DFT results

Crystal  Space group  Case  Functional  Remark  Result
NbZrN<sub>2</sub>  P6<sub>3</sub>mc, No. 186  Hf<sub>Zr</sub> center, x_Hf = 12.5%  r2SCAN  -  lattice parameter along the a axis 3.164 Å; c 10.67 Å; average of the 6 shortest interatomic distances from the doping site 2.239 Å; change in average atomic volume 0.028 %
InAgY<sub>4</sub>(110) surface  P4/mmm, No. 123  5.0 Å thick  PBEsol  -  N(E) within ~0.2 eV of E<sub>F</sub> 1.677 states/eV per atom
Ag<sub>2</sub>Pd<sub>5</sub>Zr  I4/mmm, No. 139  -  HSE06  -  theoretical band gap E<sub>g</sub> 0.00 eV
Ag<sub>5</sub>Pd<sub>4</sub>  C2/m, No. 12  Cu<sub>Pd</sub> center (next to 8 Ag and 4 Pd), on 1 of 16 sublattice sites  BLYP  -  N(E) within ~0.4 eV of E<sub>F</sub> 0.381 states/eV per atom
Ti2CSi  P63/mmc  -  r2SCAN  -  N(E) within ~0.4 eV of E<sub>F</sub> 0.376 states/eV per atom
Pb3SnS4  R-3m  neutral Sn vacancy, 32-atom cell, from the pure elements  mBEEF  doubtful: it includes the strain energy of another functional's geometry  E<sub>form</sub> 1.33 eV
LaO2  Immm  -  PBEsol  -  theoretical band gap E<sub>g</sub> 2.84 eV
RbNaS  P4/nmm  (100) surface, 9.3 Å film  HSE06  -  theoretical band gap E<sub>g</sub> 2.69 eV
Cu<sub>4</sub>La<sub>2</sub>GeP<sub>3</sub>  P-4m2, No. 115  -  vdW-DF3-opt2  -  N(E) within ~0.4 eV of E<sub>F</sub> 0.184 states/eV per atom
AlZr<sub>2</sub>N(11-20) surface  R-3m, No. 166  8.0 Å thick  r2SCAN  -  N(E) within ~0.2 eV of E<sub>F</sub> 0.513 states/eV per atom
Co<sub>2</sub>ZrP<sub>2</sub>  -  (100)-oriented film, ≈7-Å-thick layer with the outermost Co substituted by Ni, indices in the ordered crystal's lattice basis  r2SCAN  -  N(E) within ~0.2 eV of E<sub>F</sub> 0.531 states/eV per atom
Cu<sub>4</sub>PtRh  P4/mmm, No. 123  -  SCAN+rVV10  -  N(E) within ~0.2 eV of E<sub>F</sub> 0.737 states/eV per atom
Al<sub>9</sub>CuNiPt<sub>4</sub>  P1, No. 1  Va<sub>Pt</sub><sup>0</sup> center (site 4 of 4), 45 atoms per supercell  r2SCAN  -  N(E) within ~0.4 eV of E<sub>F</sub> 0.421 states/eV per atom
Nb  Im-3m  -  r2SCAN  -  N(E) within ~0.4 eV of E<sub>F</sub> 1.415 states/eV per atom
MoV<sub>2</sub>Ge<sub>6</sub>(001) surface  C222, No. 21  13.2 Å thick  HSE12s  -  N(E) within ~0.2 eV of E<sub>F</sub> 0.239 states/eV per atom; near-E<sub>F</sub> spin polarization -56.58 %; highest spin magnetic moment among all atomic sites 2.502 Bohr magnetons
Ir<sub>3</sub>Cr  Pmmn, No. 59  Va<sub>Ir</sub><sup>0</sup> center (site 2 of 2), 32 atoms per supercell  r2SCAN  -  average displacement of first-nearest-neighbor atoms away from the defect site -0.036 Å; displacement d<sub>max</sub> of the most displaced host atom 0.085 Å